DFT results

[DFT-r2SCAN] monoclinic CaAgGa₄ (C2/m, #12), (110) surface plane, 5.1 Å thick film: surface energy = 0.69 J/m²
[MS1] tetragonal MoCo₂Al (P4/mmm, #123), (110) surface plane, 9.5 Å thick film (remark: doubtful: it includes the strain energy of another functional's geometry): surface energy = 2.99 J/m²
[BEEF-vdW] cubic CoGaGe (F-43m, #216), (110) surface plane, 5.9 Å thick film (remark: doubtful: it includes the strain energy of another functional's geometry): surface energy = 1.11 J/m²
[r2SCAN+rVV10] Pb3Sn2SeTe4 (I4/mmm), (110) surface, 9.5 Å film (remark: doubtful: it includes the strain energy of another functional's geometry): surface energy = 0.37 J/m²
[vdW-DF-cx] Ti2Rh (I4/mmm), (110) surface, 6.4 Å film (remark: doubtful: it includes the strain energy of another functional's geometry): surface energy = 2.61 J/m²
[rev-vdW-DF2] rhombohedral CaSb (R3m, #160), (11-20) surface plane, 9.7 Å thick film (remark: doubtful: it includes the strain energy of another functional's geometry): surface energy = 0.82 J/m²
[r2SCAN+rVV10] monoclinic BiIn₃Se₆ (P2₁/m, #11), (010) surface plane, 8.3 Å thick film: surface energy = 0.42 J/m²
[r2SCAN+SOC] BaCa (P4/nmm), (100) surface, 7.0 Å film (remark: doubtful: it includes the strain energy of another functional's geometry): surface energy = 0.41 J/m²
[DFT-HSE06] orthorhombic barium cobaltite (Cmcm, #63), (100) surface plane, 5.7 Å thick film (remark: doubtful: it includes the strain energy of another functional's geometry): surface energy = 0.60 J/m²
[DFT-r2SCAN] tetragonal CaRu₂C₂ (I4/mmm, #139), (100) surface plane, 3.8 Å thick film: surface energy = 1.44 J/m²
[MACE-MPA-0 (machine-learned potential)] TaW2Mo (Imm2), (010) surface, 11.2 Å film: surface energy = 3.09 J/m²
[optPBE-vdW] hexagonal Y₃PtIn₃Sn₂ (P-62m, #189), (10-10) surface plane, 13.0 Å thick film (remark: doubtful: it includes the strain energy of another functional's geometry): surface energy = 0.69 J/m²
[DFT-PBEsol] TaIrZn2 (F-43m), (110) surface, 13.1 Å film (remark: doubtful: the cells may differ in a second way, such as a distortion that only some of them made, so their differences needn't come from the stated change): surface energy = 2.07 J/m²
[DFT-r2SCAN] hexagonal PtTe (P6₃/mmc, #194), (10-10) surface plane, 7.3 Å thick film: surface energy = 0.34 J/m²
[HISS] monoclinic FePt₃Ga (C2/c, #15), (100) surface plane, 4.4 Å thick film (remark: doubtful: it includes the strain energy of another functional's geometry): surface energy = 1.50 J/m²
[DFT (LDA)] tetragonal Pb₈Te (I4/mmm, #139), (001) surface plane, 10.0 Å thick film (remark: doubtful: it includes the strain energy of another functional's geometry): surface energy = 0.41 J/m²